[ωB97M-V//r2SCAN+rVV10] methylated amorphous SiO2 (a model of SiOCH), with 2.8 Si-CH3 and 1.4 OH per nm², reaction O-H* + Mo(NMe2)4 → O-Mo(NMe2)3* + HNMe2 (Mo(NMe2)4 = tetrakis(dimethylamido)molybdenum), 1.45 nm² cell (remark: not checked against measurements; its electronic state is in doubt; one patch of a glass that a learned potential made; the slab may have a lower form): ΔE_rxn (separated reactants → adsorbed products) = -1.47 eV, ΔE_des (gaseous product) = 0.63 eV
[optB88-vdW//r2SCAN+rVV10] bare Mo(110), reaction Mo(NtBu)2(NMe2)2 → Mo(NtBu)(NMe2)2* + NtBu* (Mo(NtBu)2(NMe2)2 = bis(tert-butylimido)bis(dimethylamido)molybdenum) at a full inhibitor layer of ethanol (bound by EtOH → C2H5O* + ½ H2; 5.9 per nm²), less one molecule per cell,, 1.54 nm² cell (remark: not checked against measurements; a product has no bond to the surface, and might desorb; the reference layer relaxed to a lower form): ΔE_rxn (separated reactants → adsorbed products) = 2.16 eV
[r2SCAN+rVV10//rev-vdW-DF2] the reaction TaNF4* → TaF4* + N* on N-terminated ε-TaN(10-11) (remark: this method puts whole depositions too far uphill): reaction energy for separately adsorbed reactants and products = 0.46 eV
[r2SCAN+rVV10//rev-vdW-DF2] reaction Ru(acac)2(CO)2* + O* → Ru(acac)(CO)2* + CH3C(O)2CHC(CH3)O* on Ru(10-15), acac: acetylacetonate (remark: this method puts whole depositions too far uphill): reaction energy for separately adsorbed reactants and products = -2.02 eV
[RPBE//rev-vdW-DF2] reaction Ti(CH3CH(CH3)OH)(CH3CH(CH3)O)2N* → Ti(CH3CH(CH3)O)2N* + CH3CH(CH3)OH* on N/Ti-terminated TiN(100) (remark: this method puts whole depositions too far uphill): reaction energy for separately adsorbed reactants and products = -0.03 eV
[RPBE//rev-vdW-DF2] the reaction Al(CH3CH(CH2)CH3)2(iPr-amd)* → Al(CH3CH(CH2)CH3)(iPr-amd)* + CH3CH(CH2)CH3* on Al-terminated θ-CuAl2(001), iPr-amd: N,N'-diisopropylacetamidinate (remark: this method puts whole depositions too far uphill): reaction energy for separately adsorbed reactants and products = 0.15 eV
[rev-vdW-DF2//r2SCAN+rVV10] Pt(111) with 0.9 Br/nm² on the terrace, etch step *Pt + *Br → PtBr(g) (the Pt is an adatom, and takes Br from the terrace), in-plane supercell area: 1.07 nm2 (remark: not checked against measurements; another form of the site takes a further ligand with no barrier; its electronic state is in doubt): energy of reaction to the adsorbed products, desorption energy not included = -0.40 eV
[RPBE//rev-vdW-DF2] hydrogen transfer from adsorbed SiH₂F to the Si-terminated (101̄1) surface of hexagonal MoSi₂ to form adsorbed SiHF (remark: not checked against measurements; the surface itself rearranges; a pose with a barely broken bond is lower): reaction energy for separately adsorbed reactants and products = -0.64 eV
[r2SCAN+rVV10//rev-vdW-DF2] dissociation of adsorbed AlH₃F into adsorbed AlH₂F and an adsorbed H atom on Al-terminated γ-TiAl(110) (remark: this method puts whole depositions too far uphill; a bond is so stretched that an adsorbate may be little more than its pieces; the slab's lower magnetic state isn't used): reaction energy for separately adsorbed reactants and products = -0.18 eV
[rev-vdW-DF2//r2SCAN+rVV10] pristine Cu(111), reaction RuO4 → RuO4* (between the inhibitors) at a full inhibitor layer of trichloro(propyl)silane (bound by Si(nPr)Cl3 → SiC3H7Cl2* + Cl*; 2.0 per nm²), 1.48 nm² periodic slab model (remark: not checked against measurements; the inhibitors move aside, over an unknown barrier): ΔE_rxn (separated reactants → adsorbed products) = -2.94 eV
[rev-vdW-DF2] decomposition of surface-bound NH₂NH to surface-bound NH₂N and hydrogen adatom on Rh(111) (remark: not checked against measurements): reaction energy for separately adsorbed reactants and products = -0.04 eV
[rev-vdW-DF2//r2SCAN+rVV10] H-terminated GaN(0001) apart from the reaction site, reaction C2H5* + H* → C2H6(g) (recombinative desorption) at two neighbouring top atoms (Ga-C2H5 and Ga-H), θ(H) = 3/4, in-plane cell area 1.05 nm² (remark: not checked against measurements): ΔE_rxn (separated products) = 1.99 eV, E_rxn, adsorbed final state, no desorption = 1.65 eV, desorption energy of the volatile product = 0.35 eV
[r2SCAN+rVV10//rev-vdW-DF2] the reaction Al(CH3CH(CH2)CH3)2(iPr-amd)* → Al(CH3CH(CH2)CH3)2* + iPr-amd* on Al/Ni-terminated NiAl(110), iPr-amd: N,N'-diisopropylacetamidinate (remark: this method puts whole depositions too far uphill): reaction energy for separately adsorbed reactants and products = -0.39 eV
[rev-vdW-DF2//r2SCAN+rVV10] otherwise H-covered Si(110), reaction Si2H5* + H* → SiH2* + SiH4(g) (elimination from an adsorbed fragment; the group's SiH3 leaves with the other site's H, and its Si atom bonds to that site) at two bonded surface atoms (Si-Si2H5 and Si-H), 1.25 nm² cell (remark: not checked against measurements): reaction energy to the separated products = 1.64 eV, reaction energy (to the adsorbed products, before desorption) = 1.45 eV, energy of desorption of the volatile reaction product = 0.19 eV
[HSE06-D3(BJ)//r2SCAN+rVV10] amorphous Al₂O₃ with 7.2 OH/nm², reaction [C2H5O]* + Ru(tmm)(CO)3 → [C2H5O]Ru(tmm)(CO)2* + CO (Ru(tmm)(CO)3 = tricarbonyl(trimethylenemethane)ruthenium) at a full inhibitor layer of ethanol (bound by EtOH + OH* → C2H5O* + H2O; 5.4 per nm²), less one molecule per cell,, 1.11 nm² periodic slab model (remark: not checked against measurements; one patch of a glass that a learned potential made; the separated products may be too high; the slab has a lower form): overall energy change of reaction from isolated reactants to isolated products = 1.21 eV
[r2SCAN+rVV10] pristine W(110), reaction HfCl4 → HfCl3* + Cl* at a full inhibitor layer of (dimethylamino)dimethyl(octyl)silane (bound by SiMe2(nOct)(NMe2) → SiC11H26N* + CH3*; 1.3 per nm²), 1.48 nm² periodic slab model (remark: not checked against measurements): ΔE_rxn (separated reactants → adsorbed products) = -1.54 eV